Task: estimate the PBE+U result for orthorhombic CaMn2Ta2O9 (Cmc2_1).
Answer: net spin moment 0.57 μ_B/atom

Q: What does DFT-r2SCAN give for TiTaAl6 (Cmmm) (+3% biaxial strain in the (001) plane, other dimensions held)?
A: The density of states within about 0.2 eV of the Fermi energy is 0.276 states/eV per atom.

Q: What does HSEsol give for orthorhombic HfSi2O6 (C222) (fixed TiSi2O6 cell)?
A: The calculated lowest direct bandgap is 6.915 eV.

Q: What does optB88-vdW give for orthorhombic HfZr2TiN4 (F222)?
A: The density of states within about 0.4 eV of the Fermi energy is 0.374 states/eV per atom.

Q: What does DFT (LDA) give for an isolated sheet of ZrSeTe (fixed MoSeTe cell)?
A: The electron work function is 4.88 eV.

Task: estimate the DFT-PBEsol result for rhombohedral Li4TaRh3O8 (R-3m).
Answer: V/N 9.6 Å³ per atom

Task: estimate the SevenNet-0+D3(BJ) (machine-learned potential) result for Bi3SbTe6 (R3m) (-2.4% biaxial strain in the (0001) plane, other dimensions held).
Answer: E(ε) − E(0) 11.46 meV per atom and average in-plane stress (tensile positive) -2.493 GPa

Task: estimate the revPBE result for rocksalt zirconium monoxide.
Answer: density of states within about 0.2 eV of the Fermi energy 0.531 states/eV per atom

Q: What does HSE06@PBE give for orthorhombic AgInClBr (Amm2) (-1.5% axial strain in the [100] direction)?
A: The calculated E_g is 1.78 eV.

Q: What does SevenNet-0 (machine-learned potential) give for tetragonal La2MnTi3O10 (I-4m2)?
A: The elastic tensor component C44 is 52.29 GPa, the ν_VRH is 0.311, the aggregate compressional wave velocity V_P is 6.366 km s⁻¹, the isotropic aggregate V_S is 3.337 km s⁻¹ and the elastic Debye temperature θ_D is 473.3 K.

Q: What does PET-OMat-S (machine-learned potential) give for rhombohedral Bi2RuFeO6 (R3)?
A: The elastic tensor component C44 is 36.65 GPa.

Q: What does GFN1-xTB (tight binding) give for wurtzite beryllium telluride (P6_3mc)?
A: The V/N is 21.4 Å³ per atom.

Task: estimate the DFT-r2SCAN result for orthorhombic VTa2NbC4 (Pmm2) (-1.5% axial strain in the [100] direction).
Answer: length of lattice vector a 3.078 Å, b-axis lattice constant 4.413 Å, unit-cell edge length c 6.264 Å, ρ_calc 10.81 g/cm^3, ⟨d_NN⟩ 2.172 Å and minimum distance from C to its nearest neighbors 2.152 Å

Task: estimate the rigid-ion Morse (force field) result for triclinic Mg4SnGeSi2O12 (P1) (under biaxial strain of +2% in the (100) plane, other dimensions fixed) (remark: doubtful: it relaxed to a cell whose proportions differ from the given one's by over 8%).
Answer: average in-plane stress (tensile positive) 3.031 GPa

Q: What does PET-OMat-S (machine-learned potential) give for CdGeAs4P2 (P-6m2) (at 3 GPa)?
A: The V/N is 19.0 Å³ per atom.

Q: What does DFT-PBEsol give for monoclinic Ga5AlP4As2 (Cm)?
A: The calculated lowest direct bandgap is 1.291 eV.